First-principles data

Within LAK on r²SCAN geometries, a Zn atom (bonded to 4 O; 3.61 Å from the defect) at interstitial H (charge -1; as H on metal; nearest metals Ga at 1.6 Å, Ga at 2.0 Å, In at 2.6 Å, Zn at 3.5 Å and Zn at 3.5 Å) in melt-quenched amorphous InGaZnO4 (quench rate 270 K/ps) (remark: such values missed their lab check; a learned potential made the glass; usually not the lowest form at this charge) is found to have a ⁶⁷Zn quadrupole coupling C_Q (eQV_zz/h) of 14.4 MHz.
Within hybrid DFT (HSE06), As on the Si site in alpha-quartz silica in P3_221, no. 154 (minimum-energy configuration at every charge state) (remark: not checked against measurements) is found to have a formation energy relative to the unstrained crystal at -1.5% hydrostatic volume strain, charge -1, Fermi energy at the valence band edge of 68 meV, a formation energy relative to the unstrained crystal at +1.5% hydrostatic volume strain, charge -1, Fermi energy at the valence band edge of -64 meV, a ΔE_form (-2% biaxial strain, (001) plane, q = -1, EF at VBM) of 184 meV, a ΔE_form (+2% biaxial strain, (001) plane, q = -1, EF at VBM) of -153 meV, a formation energy at -1% strain under [100] uniaxial stress relative to the unstrained crystal, charge state -1, energetically most favourable orientation, Fermi level at the valence band maximum of 11 meV and a formation energy at +1% strain under [100] uniaxial stress relative to the unstrained crystal, charge state -1, energetically most favourable orientation, Fermi level at the valence band maximum of -72 meV.
Within r²SCAN+rVV10, RuO4 adsorbed on Si(100)-(2×1), with one H on each dimer atom (coverage 0.85 per nm², intact) (remark: not checked against measurements; the gap nearly closes, so it's sensitive to the cell and method; at best metastable, as a reacted form is lower in r2SCAN+rVV10; a bond of the surface opens) is found to have an E_slab+ads − E_slab − E_ads,free of -3.32 eV.
Within RPBE//r²SCAN+rVV10, the reaction O(surface) + 2 HF(g) → 2 F(surface) + H2O(g) on originally adsorbate-free amorphous HfO2 following oxygen-to-fluorine exchange (7.5 O removed per nm², 2 F added per O removed) (1.20 nm² supercell) (remark: not checked against measurements; a rebuilt layer, which a real surface needn't reach; one patch of a glass that a learned potential made; the slab may be too thin) is found to have an integral reaction energy at this coverage, averaged from zero coverage of -1.42 eV and a mean differential reaction energy over the coverage step from 5.0 per nm² to this coverage of -0.98 eV.
conversion of the ring species cyclo[C(CHC)CHCHCHCHCH]* to cyclo[C(CC)CHCHCHCHCH]* with release of H* onto Ru(10-15) was studied in harmonic transition-state theory on RPBE//rev-vdW-DF2, where its lg(k_fwd/s⁻¹) at 200 °C equals 4.8, its lg(k_fwd/s⁻¹) at 300 °C equals 6.3, its lg(k_fwd/s⁻¹) at 400 °C equals 7.4 and its base-10 logarithm of the per-site reverse rate constant in s⁻¹ at 300 °C and unit coverages equals 6.5.